{"compound": "BaSe3 (barium selenide)", "space_group": "Cmcm", "system": "(001) face, 8.8 Å film", "method": "HSE06", "CBM depth below vacuum [eV]": 3.35}